{"compound": "wurtzite gallium mononitride", "space_group": "P6₃mc, hexagonal", "system": "Pd atom occupying a Ga lattice site (Pd_{Ga}), charge state 0, total spin 3/2, approximate point group C3v", "method": "PBEsol on HSE06 geometries", "net spin on all the Ga atoms [electrons]": 0.13, "net spin on all the N atoms [electrons]": 1.57, "net spin on all the Pd atoms [electrons]": 1.31}
{"compound": "HfZrO₄ (hafnium zirconate)", "space_group": "Pc, monoclinic", "system": "H interstitial defect paired with a Ga atom occupying a Hf lattice site (Hᵢ–Ga_{Hf}), ferroelectric orthorhombic phase with alternating (001) planes of Hf and Zr, q = +1, S = 1/2, near-C1 symmetry", "method": "PBEsol on HSE06 geometries", "remark": "a lower, rearranged state exists", "net spin on all the Ga atoms [electrons]": 0.00, "net spin on all the H atoms [electrons]": 0.00, "net spin on all the Hf atoms [electrons]": -0.01, "net spin on all the O atoms [electrons]": 1.02, "net spin on all the Zr atoms [electrons]": -0.01}
{"compound": "β-gallium sesquioxide", "space_group": "C2/m, monoclinic", "system": "Ga vacancy paired with a S atom occupying an O lattice site (V_{Ga}–S_{O}), defect charge 0, electron spin 1/2, Ga site with 4 Ga–O bonds averaging 1.84 Å and O site with 3 O–Ga bonds averaging 1.87 Å, symmetry approx. C1", "method": "PBEsol on HSE06 geometries", "remark": "a lower, rearranged state exists", "net spin on all the Ga atoms [electrons]": 0.05, "net spin on all the O atoms [electrons]": 0.45, "net spin on all the S atoms [electrons]": 0.50}
{"compound": "diamond-cubic germanium", "space_group": "Fd3̄m, cubic", "system": "substitutional N atom paired with a substitutional Ga atom (N_{Ge}–Ga_{Ge}), expt. lattice, charge state -1, total spin 1/2, point group ≈ C3v", "method": "PBEsol on HSE06 geometries", "remark": "the cell is far too small for this state; sensitive to the k-mesh", "net spin on all the Ga atoms [electrons]": 0.02, "net spin on all the Ge atoms [electrons]": 0.93, "net spin on all the N atoms [electrons]": 0.05}
{"compound": "cubic gallium monophosphide", "system": "W atom occupying a Ga lattice site (W_{Ga}), q = +1, S = 1, ~Td", "method": "HSE06", "net spin on all the Ga atoms [electrons]": 0.32, "net spin on all the P atoms [electrons]": 0.18, "net spin on all the W atoms [electrons]": 1.50}
{"compound": "zincblende indium monophosphide", "system": "Ga atom occupying a P lattice site (Ga_{P}), q = -1, S = 1/2, approximately C1 symmetry", "method": "r2SCAN on HSE06 geometries", "net spin on all the Ga atoms [electrons]": 0.29, "net spin on all the In atoms [electrons]": 0.32, "net spin on all the P atoms [electrons]": 0.39}
{"compound": "monoclinic zirconium(IV) oxide", "space_group": "P2₁/c, monoclinic", "system": "N atom occupying an O lattice site paired with a Ga atom occupying a Zr lattice site (N_{O}–Ga_{Zr}), S = 1/2 center of charge +1 and roughly C1 symmetry, on the O site coordinated by 3 Zr at 2.09 Å on average", "method": "HSE06", "remark": "this charge is never the stable one", "net spin on all the Ga atoms [electrons]": 0.00, "net spin on all the N atoms [electrons]": 0.79, "net spin on all the O atoms [electrons]": 0.22, "net spin on all the Zr atoms [electrons]": 0.00}